DFT results

## monoclinic Ag2BiInSn (C2/m)
r2SCAN results
density: 8.630 g/cm³
mean distance to the nearest neighbour: 2.859 Å
lattice constant a: 13.68 Å
lattice constant b: 4.714 Å
lattice constant c: 10.30 Å
β of the conventional cell: 130.3 °

## cubic BaIn (Pm-3m)
PBEsol results
density: 5.740 g/cm³
mean distance to the nearest neighbour: 3.618 Å
lattice constant a: 4.178 Å
shortest distance from In to another atom: 3.618 Å

## HgCd2S2Se (P3m1)
PBEsol results
density: 6.014 g/cm³
mean distance to the nearest neighbour: 2.553 Å
lattice constant a: 4.196 Å
lattice constant c: 10.29 Å
mean distance from the Cd site to its 4 nearest neighbours: 2.556 Å

## W2CoPt2Si4 (P3m1)
r2SCAN results
density: 10.89 g/cm³
mean distance to the nearest neighbour: 2.406 Å
lattice constant a: 3.830 Å
lattice constant c: 11.15 Å
mean distance from the Pt site to its first shell of neighbours: 2.584 Å

## monoclinic CuSe3SnSr (P21/m)
r2SCAN results
density: 5.483 g/cm³
mean distance to the nearest neighbour: 2.702 Å
lattice constant a: 8.718 Å
lattice constant b: 4.096 Å
lattice constant c: 8.859 Å
β of the conventional cell: 104.0 °

## monoclinic MgS3Ti (C2/c)
r2SCAN results
density: 2.576 g/cm³
mean distance to the nearest neighbour: 2.311 Å
lattice constant a: 12.16 Å
lattice constant b: 11.23 Å
lattice constant c: 6.505 Å
β of the conventional cell: 102.2 °

## SrAt2 (P-3m1)
HSE06+D3 results
density: 5.625 g/cm³
mean distance to the nearest neighbour: 3.381 Å
lattice constant a: 4.851 Å
lattice constant c: 7.353 Å
mean distance from the Sr site to its 6 nearest neighbours: 3.381 Å

## trigonal SiSn (P3m1)
HSE06 results
density: 4.512 g/cm³
mean distance to the nearest neighbour: 2.597 Å
lattice constant a: 4.240 Å
lattice constant c: 34.71 Å
mean distance from the Sn site to its 4 nearest neighbours: 2.599 Å

## Cu6TiWSe8 (F-43m)
r2SCAN results
density: 5.927 g/cm³
mean distance to the nearest neighbour: 2.409 Å
lattice constant a: 11.17 Å
mean distance from the Ti site to its 4 nearest neighbours: 2.430 Å

## ScBi3Ru2O9 (C2/m)
PBEsol results
density: 8.790 g/cm³
mean distance to the nearest neighbour: 2.063 Å
lattice constant a: 16.74 Å
lattice constant b: 5.762 Å
lattice constant c: 4.004 Å
β of the conventional cell: 94.98 °

## monoclinic S4Se2Sn2Zr (C2/m)
r2SCAN+D3(BJ) results
density: 4.663 g/cm³
mean distance to the nearest neighbour: 2.600 Å
lattice constant a: 13.89 Å
lattice constant b: 3.704 Å
lattice constant c: 8.839 Å
β of the conventional cell: 105.7 °

## cubic Ni4SbZr (F-43m), -1.2% (001) biaxial strain
PBEsol results
density: 9.326 g/cm³
mean distance to the nearest neighbour: 2.529 Å
shortest distance from Sb to its first shell of neighbours: 2.811 Å
longest distance from Sb to its first shell of neighbours: 2.959 Å
strain normal to the (001) plane: 1.683 %